Q: What does r²SCAN give for B on Mg's site next to B on Mg's site in MgO in Fm-3m (charge 0, C2 symmetry, local vibrational mode: the 5th highest of 6) (remark: the structure may be metastable in r2SCAN; may lie within the host's longitudinal optical band)?
A: The vibration angle from a ⟨110⟩ direction for one of the two defect B atoms is 15 degrees.